Formula & Method & Spacing [Å] \\
\hline
TiN(001) deposited on MgAl2O4(001) & r²SCAN+rVV10 & 2.08 \\